r2SCAN+U gives LiInNpCl<sub>6</sub> in P-31c, No. 163 a shortest Li–Cl bond length of 2.60 Å, a shortest Np–Cl bond length of 2.62 Å and a shortest In–Cl bond length of 3.16 Å. r2SCAN+rVV10 predicts that C<sub>26</sub>H<sub>10</sub>N<sub>4</sub>S<sub>4</sub> in P-1, No. 2 has a shortest C–H bond length of 1.08 Å, a shortest C–N bond length of 1.16 Å, a nearest-neighbour C–C distance of 1.36 Å and a shortest C–S bond length of 1.72 Å. r2SCAN+rVV10 predicts that CsCeCoS<sub>3</sub> in Cmcm, No. 63 has a shortest Co–S bond length of 2.28 Å, a shortest Ce–S bond length of 2.76 Å and a shortest Cs–S bond length of 3.48 Å. DFT (r2SCAN) gives CaAg<sub>10</sub>Al<sub>2</sub> in Fmmm, No. 69 a shortest Ag–Al bond length of 2.69 Å, a nearest-neighbour Ag–Ag distance of 2.70 Å and a shortest Ca–Ag bond length of 3.28 Å.